Calculated properties

compound	space group	system	theory	remark	result
α-quartz silica	P3_221	Cu-Ge pair (Cu_i–Ge_Si), lowest formation energy configuration for each q	HSE06	the supercell may bias an open shell's anisotropy; not checked against measurements	∂E^f/∂ε_biax, (001) plane, tensile ε > 0, q = +2, EF = VBM -30 meV/%; strain sensitivity of the defect formation energy under [100] uniaxial tensile stress, signed minimum over orientations (q = +2, Fermi level at VBM) -43 meV/%; formation energy change per unit tensile strain under [100] uniaxial stress, highest value over orientations, q = +2, EF at the valence band maximum 10 meV/%
m-hafnia	-	Nb-C pair (Nb_Hf–C_O), lowest formation energy configuration for each q	DD-r2SCAN	the supercell may bias an open shell's anisotropy; not checked against measurements	∂E^f/∂ε_biax, (001) plane, tensile ε > 0, q = +2, EF = VBM 15 meV/%; dE_f/dε (uniaxial stress ∥ [100], tensile ε > 0, q = +2, EF = E_VBM) 51 meV/%